Simulation summary

* HfZrN2O (I4mm, tetragonal), at 3 GPa: HSE06+BSE binding energy of the lowest direct exciton 0.334 eV, energy of the lowest bright exciton 2.878 eV, refractive index at 589 nm with excitons 2.507